First-principles data

Within r²SCAN, an amorphous Si0.6Ti0.4O1.71N0.19 gate dielectric on 4H-SiC (remark: a learned potential made the glass) is found to have an insulator density of 2.499 g/cm³ and an insulator's optical permittivity of 2.990. the HgI2/MoSSe vdW heterojunction was studied in HSE06 with r2SCAN's spin-orbit shift, where its calculated lower sheet's gap equals 1.938 eV and its calculated upper sheet's gap equals 2.560 eV.